Simulation summary

r2SCAN+rVV10//rev-vdW-DF2 gives HCOOH* + F* -> HCOO* + HF* on Mo (321) (remark: not checked against measurements) a reaction energy (each species adsorbed separately) of 0.88 eV.
DFT (r2SCAN) gives S on O's site in rutile GeO2 (P42/mnm) a unpaired electrons (charge +2) of 0.0, a unpaired electrons (charge +1) of 1, a unpaired electrons (charge 0) of 0.0 and a local moment on the S atom (charge +1, in its PAW sphere) of 0.49 μB.
transition-state theory with Eckart tunneling on ωB97M-V//ωB97X-D3(BJ) predicts that gas-phase ligand exchange between MoO₂Br₂ and Zn(C₂H₅)₂ to form MoO₂(C₂H₅)Br and Zn(C₂H₅)Br (remark: not checked against measurements) has a log10 of the reaction probability per collision (100 °C, high-pressure limit) of -7.5, a log10 of the reaction probability per collision (200 °C, high-pressure limit) of -7.3, a log10 of the reaction probability per collision (300 °C, high-pressure limit) of -7.2 and a log10 of the reaction probability per collision (400 °C, high-pressure limit) of -7.1.
ωB97X-D3(BJ) gives gaseous SnF4(PMe3)⁺ (doublet, cation of: tetrafluoro(trimethylphosphine)tin) a Hirshfeld charge on the Sn atom of 0.97 e, a least positive Hirshfeld charge on one F atom of -0.24 e, a most positive Hirshfeld charge on one F atom of -0.20 e, a Hirshfeld charge on the trimethylphosphine ligand of 0.95 e, a Hirshfeld spin population on the Sn atom of 0.04 and a lowest Hirshfeld spin population on one F atom of 0.00.
HSE06 on r2SCAN geometries gives an O atom (bonded to 2 In, 1 Ga and 1 Zn; 3.40 Å from the defect) at an O vacancy (charge 0; the missing O was bonded to 2 In and 1 Ga; nearest metals Ga at 1.9 Å, In at 1.9 Å, In at 2.4 Å, Zn at 3.3 Å and Zn at 3.4 Å) in amorphous InGaZnO₄ with a low mass density of 4.75 g cm⁻³ (remark: such values missed their lab check; a learned potential made the glass; the structure isn't a minimum in HSE06) a quadrupole coupling C_Q of ¹⁷O of 1.28 MHz.
HSE06 on r2SCAN+rVV10 geometries predicts that a freestanding (100)-oriented antipolar Pbca HfO₂ thin film with a thickness of 6 cation layers (indexed on a 10.0 × 5.2 × 5.0 Å cell, at +3% biaxial strain, bare) (remark: not checked against measurements; it may have no barrier to the lower form; only metastable; the k-mesh can miss a band edge) has an ionisation energy (mean of both faces) of 8.17 eV, an electron affinity (mean of both faces) of 2.95 eV and a calculated band gap (counting any surface states) of 5.21 eV.
PBEsol ΔSCF on r2SCAN+rVV10 geometries gives an S atom (bonded to 2 H, and to Si of the surface) of intact adsorbed H2S on bare Si(100), with buckled dimers (p(2×2)) (coverage 0.85 per nm²) (remark: not checked against measurements; at best metastable, as a reacted form is lower) a core-level S 2p3/2 binding-energy shift (relative to S bonded to 2 H in gaseous H2S) of -0.84 eV.
B2GP-PLYP-D3(BJ)//ωB97X-D3(BJ) gives the ionizing electron–InH(NH₂)₂ collision producing InH(NH₂) + NH₂⁺ + 2e in the gas phase (remark: not checked against measurements) a thermochemical threshold energy at 0 K of 14.22 eV.
ωB97M-V/SMD//B3LYP-D4 gives the aqueous cleavage of the Si-H bond of Si(SiH3)(CH3)(OH)-H (a cluster model of silicon with carbon) by water (3 further explicit waters, in pure water, associative path) (remark: this method missed its lab check; in ωB97M-V/SMD it lies below a neighboring minimum, so is no barrier from that side) a Gibbs energy of the first transition state relative to the separated reactants (Si-O forms and H transfer, 25 °C) of 106.2 kJ/mol.
rev-vdW-DF2 predicts that H₂O adsorbed on the (100) facet of RuAl with Al as the terminating layer (remark: this method missed its lab check on binding energies) has a harmonic free energy of adsorption at 10 Pa (200 °C) of 0.50 eV, a harmonic free energy of adsorption at 10 Pa (300 °C) of 0.72 eV and a harmonic free energy of adsorption at 10 Pa (400 °C) of 0.93 eV.
r2SCAN with semicore states gives an In atom (bonded to 6 O at 2.14 to 2.25 Å) in amorphous In-Ga-Zn oxide (In:Ga:Zn = 3:1:2) (defect-free, quenched sample 3) (remark: such values missed their lab check, which had only other elements; a learned potential made the glass) a quadrupole coupling C_Q of ¹¹⁵In of 188 MHz.
r2SCAN+rVV10//rev-vdW-DF2 gives surface-bound C₂H₅ on the (111) facet of platinum (1.29 nm² cell) (remark: a forced packing, past saturation) a mean formation energy per adsorbate (10.1 per nm², against CH4(g) and H2(g)) of 2.10 eV.